Computed values

Within DFT (PBE), trigonal WTiN$_2$ (P$\bar{3}$m1) is found to have a density of electronic states g(E) within roughly 0.2 eV on either side of the Fermi level of 0.223 states/eV per atom and an avg. Fermi velocity v$_F$ of 4.125 10⁵ m/s.